First-principles data

When a Ti-for-Al substitution (Ti_Al) in wurtzite aluminum nitride (space group P63mc) (charge 0, spin 1/2, about Cs symmetry, nucleus: N with 3 Al at 1.87 to 1.88 Å and 1 Ti at 2.06 Å, 2.06 Å from the atom with the most spin) is calculated with HSE06, the ¹⁴N isotropic hyperfine coupling constant is -3.06 MHz, the nitrogen-14 anisotropic hyperfine parameter (A∥ − a)/2 is 1.17 MHz, the ¹⁴N nuclear quadrupole coupling constant is 0.38 MHz, the asymmetry parameter η is 0.44, the Voronoi spin population of the atom is 0.026 electrons and the integrated s spin density inside the atomic PAW sphere is -0.001 electrons. We ran HSE06 on the H-Mg pair (H_i–Mg_B) in hexagonal boron nitride (at the measured lattice, charge +1, spin 1/2, about C1 symmetry, nucleus: N with 3 B at 1.44 to 1.46 Å, 2.42 Å from the atom with the most spin) and found that its ¹⁴N isotropic hyperfine coupling constant is 7.25 MHz, its nitrogen-14 anisotropic hyperfine parameter (A∥ − a)/2 is 2.75 MHz, its ¹⁴N nuclear quadrupole coupling constant is 0.23 MHz, its asymmetry parameter η is 0.74, its Voronoi spin population of the atom is 0.045 electrons and its integrated s spin density inside the atomic PAW sphere is 0.003 electrons. When B on Ga's site next to Mn on Ga's site in wurtzite GaN (space group P63mc) (charge 0, spin 2, about C1 symmetry, nucleus: N with 3 Ga at 1.92 to 1.94 Å and 1 Mn at 2.00 Å, 2.0 Å from the atom with the most spin) is calculated with DD-PBE0 on HSE06 geometries, the ¹⁴N isotropic hyperfine coupling constant is 2.52 MHz, the nitrogen-14 anisotropic hyperfine parameter (A∥ − a)/2 is -0.63 MHz, the ¹⁴N nuclear quadrupole coupling constant is -0.93 MHz and the Voronoi spin population of the atom is 0.051 electrons.